hybrid DFT (HSE06) gives a C–C defect pair (C_Al–C_O) in corundum (aluminum(III) oxide) (charge 0, spin 1/2, about C1 symmetry, nucleus: Al with 5 O at 1.83 to 1.98 Å and 1 C at 2.23 Å, 2.23 Å from the atom with the most spin) a ²⁷Al CQ of 3.20 MHz, an asymmetry parameter of the electric-field-gradient (EFG) tensor of 0.50, a local spin population from Voronoi analysis of 0.026 electrons, a s-orbital spin population in the atom's PAW sphere of 0.002 electrons, a local p-channel spin population (PAW-sphere projection) of 0.007 electrons and a d-orbital spin population in the atom's PAW sphere of 0.005 electrons.
r2SCAN on HSE06 geometries gives Sc on Al's site next to a vacancy of N in wurtzite AlN in P63mc (charge +2, spin 1/2, about Cs symmetry, nucleus: Al with 4 N at 1.88 to 1.93 Å, 5.36 Å from the atom with the most spin, mean of 2 alike) a ²⁷Al CQ of 3.62 MHz and a local spin population from Voronoi analysis of 0.005 electrons.